Hf on Mo's site in a stack of monoclinic HfO2(010) between Mo(110) electrodes with 5.6 more O per nm², in the electrode's outer plane at interface 1, at a site bonded to 9 Mo + 2 O, 9.4×10¹³ per cm²
functional: r²SCAN
remark: one site in one model
nearest-neighbour distance of the Hf atom (Hf–O): 2.120 Å
Q_Bader(Hf): 1.67 e